First-principles data

Task: estimate the DFT (r2SCAN) result for SrAg$_{11}$ in No. 141.
Answer: bulk modulus 82 GPa

Q: What does DFT (r2SCAN) give for ScNbB$_{3}$ (170) in No. 63?
A: The specific surface energy is 2.79 J/m².

Task: estimate the r2SCAN+U result for Cr$_{3}$VO$_{6}$ in No. 146.
Answer: V/N 9.8 Å^3/atom

Q: What does derived from HSE06, and from the study of a defect (r2SCAN, against HSE06's band edges, with one trapped carrier's self-interaction removed) give for Be on Al's site in β-Al2TiO5 in Cmcm?
A: The distance from the dopant's acceptor transition level to the nearer of the VBM and CBM is 1.33 eV.

Task: estimate the DFT (r2SCAN) result for Lu$_{2}$Pt in No. 62.
Answer: ΔE$_{f}$ -1.05 eV atom⁻¹

Task: estimate the r2SCANh result for Cd$_{7}$Be$_{8}$SnO$_{16}$ in No. 82 (NSP calculation).
Answer: ΔE$_{f}$ -1.97 eV atom⁻¹

Task: estimate the DFT (r2SCAN) result for the point defect Va$_\text{O}^{×}$ in TiSnO$_{4}$ in No. 65 (O-rich conditions).
Answer: ΔE$_{f}$ 4.20 eV

Task: estimate the DFT (r2SCAN) result for a (100) slab of Mg$_{2}$O(SO$_{4}$) in No. 12.
Answer: IP 6.60 eV

Task: estimate the the study of doping limits (r2SCAN, against HSE06's band edges) result for K$_{4}$Hf$_{5}$O$_{12}$ in No. 164.
Answer: n-type doping limit below the conduction band minimum 0.01 eV and p-type doping limit relative to the valence band maximum 0.47 eV

Q: What does DFT (LDA) give for Ti2Si in I4/mcm?
A: The net magnetic moment μ is 0.00 μB/atom.

Q: What does DFT (r2SCAN) give for CaPd$_{2}$O$_{4}$ in No. 88?
A: The density is 6.20 g/cm^3, the formation energy ΔE$_{cp}$ relative to the most competing phases is 90 meV per atom, the E$_{coh}$ is 4.41 eV atom⁻¹ and the Fermi-level density of states is 0.52 per eV per atom.

Q: What does DFT (r2SCAN) give for Sc$_{2}$Mg$_{4}$Co in No. 139?
A: The G is 34 GPa and the Young's modulus is 84 GPa.